DFT results

Q: What does r²SCAN give for monoclinic ordered In₀.₄Al₀.₂Ga₀.₄P₀.₈As₀.₂ [#8]?
A: The hole effective mass (harmonic mean over directions) is 0.345 mₑ.

Task: estimate the MS2 result for face-centered cubic Rn.
Answer: hole effective mass (harmonic mean over directions) 1.646 mₑ

Q: What does rSCAN give for monoclinic ordered GaP₀.₆As₀.₄ [#5] (-1% biaxial strain parallel to (010))?
A: The hole effective mass (harmonic mean over directions) is 0.204 mₑ.

Task: estimate the r²SCAN result for rhombohedral Rh₃Li₂NaTe₆ [#148] (remark: doubtful: the gap is so narrow that the bands may be inverted).
Answer: hole effective mass (harmonic mean over directions) 0.525 mₑ